DFT results

compound; case; functional; remark; mean energy of segregation per antisite defect from a substitutional lattice site in bulk RuAl (negative if exothermic) [eV]
Ru-site Al at a CsCl-type RuAl asymmetrical GB (Σ75, (3 -4 0)/(2 -11 10), 52.2°); lowest-energy configuration found, 1.5 antisites/nm²; PBEsol; not checked against measurements; -1.24